Simulation summary

vanadium(IV) selenide (VSe₂), I substituting for Se (I_Se) in a sheet, 12.5% I doping
functional: HISS
remark: doubtful
ionization potential: 6.23 eV

Sr₃SSe₂(010) (#71), 6.1 Å thin film
functional: r2SCAN meta-GGA
ionization potential: 4.71 eV

Sn3Ge2Si (Cm), (010) surface, 6.4 Å film, hydrogen-capped
functional: DFT (PBEsol)
ionization potential: 4.69 eV

SrCaAg₂As₂(112̄0) (#164), 4.5 Å thin film
functional: DFT (PBEsol)
ionization potential: 3.55 eV